DFT results

formula & symmetry & case & experiment & method & remark & calculated smallest direct gap [eV] \\
\hline
CaMgNH & I41md & +0.75% biaxial strain in the (100) plane & - & r2SCAN0 & - & 3.750 \\
ordered Ge1.5Si1.5N4 & Pm & -1.5% biaxial strain in the (100) plane, other dimensions held & - & HSE06@PBE & - & 5.191 \\
Ga2ScN3 & P63mc & - & - & optB86b-vdW & - & 2.076 \\
Li2TiMoO6 & Pmm2 & - & - & DFT-HSE06 & - & 3.027 \\
ordered SnS0.25Se0.25Te0.5 & Pm & on the lattice of Pb4SSeTe2 & - & DFT (LDA) & - & 0.587 \\
8H-silicon carbide & P63mc & -4.5% uniaxial strain along [0001], other dimensions held & unstrained SiC (cubic, F-43m): smallest direct gap = 6.0 eV (300 K) & HSE06+D4 & - & 3.816 \\
ordered ScIn0.5Al0.5O3 & R3 & - & - & DFT-PBEsol & - & 3.823 \\
SnSiO4 & I41/a & - & - & DFT-PBEsol & - & 1.632 \\
ordered W0.25Mo0.75S1.25Se0.75 & Cm & -1.5% biaxial strain in the (100) plane & - & GFN1-xTB (tight binding) & doubtful: it relaxed to a cell whose proportions differ from the given one's by over 8% & 1.554 \\
molybdenum disulfide & - & ultrathin sheet, +0.8% uniaxial strain in its plane, at right angles to a shortest lattice vector & - & DFT-PBE & - & 1.633 \\
Na2Cu2SeTe & P4mm & - & - & DFT-HSE06 & - & 1.399 \\
magnesium scandium tantalum oxide Mg2ScTaO6 & P4/mmm & - & - & HSE03 & - & 2.931 \\
ScGe2SbTe5 & P3m1 & +3% shear strain between [1-100] and [0001] & - & DFT (LDA) & - & 0.456 \\
yttrium oxide & Ia-3 & on the lattice of In2O3 & unstrained Y2O3 (Ia-3): band gap = 5.6 eV (approximate) & HSE06@PBE & - & 6.320 \\
SnSi2Ge3 & Imm2 & - & - & DFT-r2SCAN & - & 0.674 \\
ordered In0.5Ga0.5S & - & ultrathin sheet, -0.5% uniaxial strain along a shortest lattice vector & - & DFT-PBE & - & 2.031 \\